DFT results

Crystal	Symmetry	Case	Functional	Remark	Highest optical phonon frequency at Γ [cm⁻¹]
silver(I) selenide	Pn-3m	-	PBEsol	without LO-TO splitting	275
β-LiAl	Fd-3m	+1.5% biaxial strain in the (001) plane	PBEsol	without LO-TO splitting	366
Al$_2$YbYO$_6$	P-3m1	-	SevenNet-0 (machine-learned potential)	without LO-TO splitting	764
Pb2HfTiO6	I4mm	at 2.5 GPa	PBEsol	without LO-TO splitting	825
Mg2SO	P4/mmm	+0.5% biaxial strain in the (001) plane	PBEsol	without LO-TO splitting	489
rock-salt TiN	Fm-3m	+1.5% uniaxial strain along [111], other dimensions held	MEAM (force field)	without LO-TO splitting	534
GaIn$_3$P$_4$	R3m	-	GFN1-xTB (tight binding)	without LO-TO splitting	362
BiAs	R3m	on the lattice of BiSb	PET-OMat-S (machine-learned potential)	without LO-TO splitting	150
Zn$_2$CdO$_3$	P6$_3$mc	+2.4% uniaxial deformation along [0001], cell otherwise fixed	r2SCAN	without LO-TO splitting	564
YCs$_2$AsSe	P-6m2	uniaxial strain ε = +2.4% along [11-20]	PET-OMat-S (machine-learned potential)	doubtful: it relaxed to a cell whose proportions differ from the given one's by over 8%; without LO-TO splitting	221
TiSi$_3$C$_4$	P3m1	-	PET-OMat-S (machine-learned potential)	without LO-TO splitting	836
lithium bismuthide	P6$_3$/mmc	-	PBE	without LO-TO splitting	397